Calculations on BiAsS3 [P212121] (temperature: 300) with Boltzmann equation in PET-MAD, on a structure that the potential relaxed and DFT didn't yield a share of the lattice thermal conductivity that is tunnelling between modes at 300 K by the Boltzmann equation in a learned potential of 25 %, a share of the heat-carrying phonons' scattering that is by four-phonon collisions at 300 K by the Boltzmann equation in a learned potential of 8 % and a free path beyond which half of the heat is carried at 300 K by the Boltzmann equation in a learned potential of 11.3 nm.
With DFT (r2SCAN), we obtain for the calcium nickel rhodium nitride Ca2NiRhN2 [Pmmm] a formation energy of -0.7 eV per atom.
With DFT (r2SCAN), we obtain for Li2CaCu2As2 [R-3m] a net magnetic moment of 0.0 μB per atom.
Calculations on magnesium metaphosphate (MgP2O6) [P43212] with DFT (r2SCAN) yield a volume of 14 Å³ per atom.